Calculated properties

| crystal | case | functional | remark | NQCC C_Q for Ga-71 [MHz] |
|---|---|---|---|---|
| a-InGaZnO4 (low density, 4.75 g/cc) | Ga atom (bonded to 4 O; 3.86 Å from the defect) at an O vacancy (charge 0; the missing O was bonded to 1 In, 1 Ga and 1 Zn; nearest metals In at 1.5 Å, Zn at 1.7 Å, Ga at 2.7 Å, Zn at 2.9 Å and Zn at 3.5 Å) | LAK on r2SCAN geometries | such values missed their lab check; a learned potential made the glass; includes a lasting rearrangement of the glass | -17.7 |